Simulation summary

Compound; Symmetry; Functional; Volume [Å^3/atom]
Al2B2N3P; Amm2; PBE; 10.1